Simulation summary

1. amorphous HfO2 with 6.7 OH per nm², reaction Ru(tmm)(CO)3 → Ru(tmm)(CO)2* + CO (Ru(tmm)(CO)3 = tricarbonyl(trimethylenemethane)ruthenium) at a full inhibitor layer of (dimethylamino)trimethylsilane (bound by SiMe3(NMe2) + H* → SiC3H9* + C2H7N; 2.5 per nm²), 1.19 nm² cell: ωB97M-V//r²SCAN+rVV10 (remark: not checked against measurements; one patch of a glass that a learned potential made) energy of the adsorbed products relative to the separated reactants 1.26 eV
2. amorphous InGaZnO<sub>4</sub> quenched at 270 K/ps, O atom (neighbours In at 2.06 Å (which has 5 O), In at 2.06 Å (5 O), In at 2.10 Å (5 O); 3.3 Å from the defect) at an O vacancy (charge 0; the missing O was bonded to 2 In and 1 Ga; nearest metals Ga at 1.6 Å, In at 1.7 Å, In at 2.5 Å, In at 3.5 Å and In at 3.5 Å): LAK ΔSCF on r²SCAN geometries (remark: not checked against measurements; a learned potential made the glass) O 1s core-level shift (CLS) from the mean O binding energy in the pristine film -0.47 eV
3. diamond cubic silicon, pair made of a substitutional gold atom and a substitutional carbon atom, charge -1, C3v symmetry, local vibrational mode: the only one, 2-fold degenerate: RPBE at r²SCAN's lattice vibrational wavenumber in the harmonic approximation using a cell with 64 sites and a single k point 684 cm-1
4. one F atom replacing one O atom in amorphous In-Ga oxide (In:Ga atomic ratio 2:1), O position, pre-defect bond distances (Å): 1.85 (Ga), 2.17 (In), 2.18 (In), 2.23 (Ga): DD-PBE0 (remark: a learned potential made the glass; not checked against measurements; one site in one model) (-/+) CTL below the CBM -0.55 eV